Simulation summary

At the PBE level, NaLi3C4 (space group Pmm2) shows a computed band gap of 3.31 eV.
At the r2SCAN level, the (11-20) surface of TaSiC2 (space group P3m1) (6.4 Å film) shows a computed band gap of 0.29 eV.
At the PBEsol level, the (110) surface of FeCo2Pt (space group Pmmm) (4.2 Å film) shows a density of states within about 0.2 eV of the Fermi energy of 0.987 states/eV per atom, an electron spin polarization in an energy window around EF of -56.25 % and a largest atomic spin magnetic moment of 2.777 μ_B.
According to WC, the (100) surface of Pb3S2Se (space group Imm2) (8.6 Å film) (remark: doubtful: it includes the strain energy of another functional's geometry) has a specific surface energy of 0.41 J/m².